First-principles data

bixbyite yttrium oxide, complex formed by an aluminum atom occupying an yttrium lattice site and an oxygen self-interstitial, charge +1, spin 1/2, on the Y site with 6 O at a mean 2.28 Å, about C1 symmetry, nucleus: Y with 7 O at 2.23 to 2.51 Å, 2.25 Å from the atom with the most spin / hybrid DFT (HSE06) (remark: this charge is never the stable one; the isotropic part lacks core polarization) / ⁸⁹Y isotropic hyperfine coupling constant: 6.00 MHz / anisotropic ⁸⁹Y hyperfine parameter b (A∥ = a + 2b): 0.26 MHz